With r2SCAN, we obtain for the B2 LiPd (100) surface a surface energy of 1.24 J/m^2.